- monoclinic KNbNd₂O₆ (C2/m): hybrid DFT (HSE06) (remark: 4f levels left out) calculated Eg (direct) 5.29 eV
- hexagonal ClLi₃S (P6₃mc): hybrid DFT (HSE06) calculated Eg (direct) 5.06 eV